DFT results

With r2SCAN+rVV10, we obtain for one H2 molecule in non-crystalline Y₂Si₂O₇ (at one cell's bottleneck, in a ring of 3 Y and 3 O atoms, centred 1.86 Å from the nearest atom of the undisturbed glass, closest contact H to O 1.86 Å) (remark: a learned potential made the glass; bonds of the glass change; a lower path may be missing) a hop length d over the migration barrier of 5.9 Å, a maximum displacement of any glass atom between the initial and final states of the hop of 0.9 Å, a diffusion barrier of that individual hop from its less stable site, with coarser settings of 1.14 eV and a diffusion barrier of that individual hop from its more stable site, with coarser settings of 1.37 eV.
Calculations on one CO molecule in hydrogenated amorphous silicon carbide (SiC:H) with 42% H (modelled as Si40C44H60) (at one cell's bottleneck, in a ring of 9 Si and 9 C atoms, centred 1.61 Å from the nearest atom of the undisturbed glass, closest contact C to H 1.85 Å) with r2SCAN+rVV10 (remark: the glass is a bond-switching model; for the intact gas, which may also react with the glass) yield a hop length d over the migration barrier of 5.6 Å, a maximum displacement of any glass atom between the initial and final states of the hop of 2.4 Å, a diffusion barrier of that individual hop from its less stable site, with coarser settings of 1.15 eV and a diffusion barrier of that individual hop from its more stable site, with coarser settings of 2.09 eV.
With r2SCAN+rVV10, we obtain for one Ar atom in non-crystalline Ga₂O₃ (at one cell's bottleneck, in a ring of 5 Ga and 5 O atoms, centred 1.67 Å from the nearest atom of the undisturbed glass, closest contact Ar to O 2.36 Å) (remark: a learned potential made the glass; bonds of the glass change; a lower path may be missing; the top is approximate, as no saddle converged) a hop length d over the migration barrier of 3.9 Å, a maximum displacement of any glass atom between the initial and final states of the hop of 0.7 Å, a diffusion barrier of that individual hop from its less stable site, with coarser settings of 0.20 eV and a diffusion barrier of that individual hop from its more stable site, with coarser settings of 2.45 eV.
Calculations on one N2 molecule in non-crystalline ZrSiO₄ (at one cell's bottleneck, in a ring of 2 Zr, 3 Si and 5 O atoms, centred 1.85 Å from the nearest atom of the undisturbed glass, closest contact N to O 2.26 Å) with r2SCAN+rVV10 (remark: a learned potential made the glass) yield a hop length d over the migration barrier of 4.2 Å, a maximum displacement of any glass atom between the initial and final states of the hop of 1.1 Å, a diffusion barrier of that individual hop from its less stable site, with coarser settings of 0.74 eV and a diffusion barrier of that individual hop from its more stable site, with coarser settings of 2.17 eV.